Simulation summary

Within r²SCAN+SOC, holes in Al2WO6 in P-31m is found to have a Seebeck coefficient S at T = 300 K and doping concentration 1e+18 cm⁻³ of 534 μV K⁻¹, a Seebeck coefficient S at T = 300 K and doping concentration 1e+19 cm⁻³ of 338 μV K⁻¹, a Seebeck coefficient S at T = 300 K and doping concentration 1e+20 cm⁻³ of 161 μV K⁻¹ and a Seebeck coefficient S at T = 300 K and doping concentration 1e+21 cm⁻³ of 79 μV K⁻¹.
Within r²SCAN+U and HSE06, alpha-NaVO(PO4) is found to have a highest polar longitudinal optical phonon frequency of 1151 cm⁻¹.
P-type conduction in tetragonal Na2HgO2 in I4/mmm, no. 139 was studied in HSE06+SOC, where its maximum PF/τ at 300 K equals 25 ×10¹⁰ W/(m K² s), its maximum PF/τ at 600 K equals 44 ×10¹⁰ W/(m K² s) and its maximum PF/τ at 900 K equals 51 ×10¹⁰ W/(m K² s).
Within r²SCAN and r²SCAN+rVV10, orthorhombic ordered W0.5Mo0.5Te2 in Cmm2, no. 35 (remark: signs depend on the cell's orientation) is found to have an electro-optical coefficient r23 of 0.69 pm/V, an electro-optical coefficient r33 of 0.23 pm/V, an electro-optical coefficient r42 of 0.22 pm/V, an electro-optical coefficient r13 of -0.18 pm/V and an electro-optical coefficient r51 of -0.16 pm/V.
Within r²SCAN+rVV10, triclinic K2CdSb(SH)S3 in P-1, no. 2 is found to have an rms displacement of S along the a axis at 298 K of 0.158 Å, a u_rms(S) along b at 298 K of 0.152 Å and an rms vibrational amplitude of sulfur in the c direction at 298 K of 0.148 Å.
Negative charge carriers (e⁻) in hexagonal MoTe2 in P-6m2, no. 187 was studied in HSE06+SOC, where its Seebeck coefficient S at T = 600 K and doping concentration 1e+18 cm⁻³ equals -702 μV K⁻¹, its Seebeck coefficient S at T = 600 K and doping concentration 1e+19 cm⁻³ equals -504 μV K⁻¹, its Seebeck coefficient S at T = 600 K and doping concentration 1e+20 cm⁻³ equals -308 μV K⁻¹ and its Seebeck coefficient S at T = 600 K and doping concentration 1e+21 cm⁻³ equals -132 μV K⁻¹.
Within r²SCAN+SOC, monoclinic Sr2ScTaS6 in P21/c, no. 14 (remark: The undoped crystal's own electrons and holes change the coefficient by 10 μV/K or more up to 10¹⁸ per cm³ at 900 K, and the second set's often at heavier doping and lower temperature too. Those values hang on the gap, and on giving electrons and holes the same relaxation time. r2SCAN usually makes a gap too narrow. HSE06 gives these bands a gap of 1.62 eV) is found to have a S (undoped, τ ∝ 1/DOS, 600 K) of 31 μV K⁻¹ and a S (undoped, τ ∝ 1/DOS, 900 K) of -209 μV K⁻¹.
tetragonal Cd2SnSiAs4 in I-4, no. 82 (300 K) was studied in r²SCAN+rVV10, where its third- to second-order force ratio F3/F2 in percent at classical thermal displacements equals 18, its percentage contribution of four-phonon processes to the scattering of heat-carrying phonons equals 15 and its off-diagonal contribution to lattice thermal conductivity in percent equals 1.